crystal; symmetry; case; method; result
HXeF; No. 160; -; the Bethe-Salpeter equation (on r2SCAN's bands); "binding energy of the lowest singlet exciton by the Bethe-Salpeter equation 1.885 eV; height of the lowest singlet exciton above the lowest triplet 1063.0 meV; best-polarised oscillator strength of the first bright exciton 0.4 per nm³; total oscillator strength of the first bright exciton 0.29 per nm³; separation of the lowest singlet from the first that isn't dark 0.000 meV; height of the first bright exciton above the lowest singlet 0.000 meV"
Rb6PtGe2O2S6; No. 14; -; the Bethe-Salpeter equation (on r2SCAN's bands); "binding energy of the lowest singlet exciton by the Bethe-Salpeter equation 1.458 eV; height of the lowest singlet exciton above the lowest triplet 393.6 meV; best-polarised oscillator strength of the first bright exciton 0.4 per nm³; total oscillator strength of the first bright exciton 0.14 per nm³; separation of the lowest singlet from the first that isn't dark 1105 meV; height of the first bright exciton above the lowest singlet 1438 meV"
TeSeO4; P42/m; -; the Bethe-Salpeter equation (on r2SCAN's bands); "binding energy of the lowest singlet exciton by the Bethe-Salpeter equation 0.676 eV; height of the first bright exciton above the lowest singlet 9 meV; separation of the lowest singlet from the first that isn't dark 9 meV; total oscillator strength of the first bright exciton 5.09 per nm³; best-polarised oscillator strength of the first bright exciton 15.3 per nm³; height of the lowest singlet exciton above the lowest triplet 517.4 meV"
Cs2CaP2O6; No. 166; -; the Bethe-Salpeter equation (on r2SCAN's bands); "binding energy of the lowest singlet exciton by the Bethe-Salpeter equation 1.451 eV; height of the first bright exciton above the lowest singlet 0.000 meV; separation of the lowest singlet from the first that isn't dark 0.000 meV; total oscillator strength of the first bright exciton 0.28 per nm³; best-polarised oscillator strength of the first bright exciton 0.4 per nm³; height of the lowest singlet exciton above the lowest triplet 744.6 meV"
SmHgW2O8; No. 2; -; the Bethe-Salpeter equation (on r2SCAN's bands); "binding energy of the lowest singlet exciton by the Bethe-Salpeter equation 0.863 eV; height of the first bright exciton above the lowest singlet 0.000 meV; separation of the lowest singlet from the first that isn't dark 0.000 meV; total oscillator strength of the first bright exciton 1.56 per nm³; best-polarised oscillator strength of the first bright exciton 4.7 per nm³; height of the lowest singlet exciton above the lowest triplet 692.4 meV"
KIn4(PF6)4I; No. 79; gap: G0W0; the Bethe-Salpeter equation (on r2SCAN's bands); "binding energy of the lowest singlet exciton by the Bethe-Salpeter equation 1.484 eV; height of the first bright exciton above the lowest singlet 0.000 meV; separation of the lowest singlet from the first that isn't dark 0.000 meV; total oscillator strength of the first bright exciton 1.10 per nm³; best-polarised oscillator strength of the first bright exciton 3.3 per nm³; height of the lowest singlet exciton above the lowest triplet 1066.1 meV"
CuScGaF7; P-1; -; the Bethe-Salpeter equation (on r2SCAN's bands); "binding energy of the lowest singlet exciton by the Bethe-Salpeter equation 2.346 eV; separation of the lowest singlet from the first that isn't dark 1085 meV; height of the lowest singlet exciton above the lowest triplet 690.8 meV"
Si3O6At; No. 12; -; the Bethe-Salpeter equation (on r2SCAN's bands); "binding energy of the lowest singlet exciton by the Bethe-Salpeter equation 2.499 eV; height of the first bright exciton above the lowest singlet 1963 meV; separation of the lowest singlet from the first that isn't dark 1807 meV; total oscillator strength of the first bright exciton 0.22 per nm³; best-polarised oscillator strength of the first bright exciton 0.6 per nm³; height of the lowest singlet exciton above the lowest triplet 589.4 meV"
Ba6CoSc2Ta3O18; No. 166; -; the Bethe-Salpeter equation (on r2SCAN's bands); "binding energy of the lowest singlet exciton by the Bethe-Salpeter equation 2.393 eV; separation of the lowest singlet from the first that isn't dark 1961 meV; height of the lowest singlet exciton above the lowest triplet 667.6 meV"
LiMg6CoTa4O18; No. 143; -; the Bethe-Salpeter equation (on r2SCAN's bands); "binding energy of the lowest singlet exciton by the Bethe-Salpeter equation 2.169 eV; height of the first bright exciton above the lowest singlet 1620 meV; separation of the lowest singlet from the first that isn't dark 1051 meV; total oscillator strength of the first bright exciton 0.22 per nm³; best-polarised oscillator strength of the first bright exciton 0.3 per nm³; height of the lowest singlet exciton above the lowest triplet 684.4 meV"
Sr2RuC18H18Br6; No. 2; -; the Bethe-Salpeter equation (on r2SCAN's bands); "binding energy of the lowest singlet exciton by the Bethe-Salpeter equation 1.987 eV; height of the lowest singlet exciton above the lowest triplet 473.1 meV; separation of the lowest singlet from the first that isn't dark 1701 meV"
Cs4Sn2Br3Cl9; No. 99; gap: G0W0; the Bethe-Salpeter equation (on r2SCAN's bands); "binding energy of the lowest singlet exciton by the Bethe-Salpeter equation 1.292 eV; height of the first bright exciton above the lowest singlet 378 meV; total oscillator strength of the first bright exciton 0.09 per nm³; best-polarised oscillator strength of the first bright exciton 0.1 per nm³; height of the lowest singlet exciton above the lowest triplet 219.7 meV"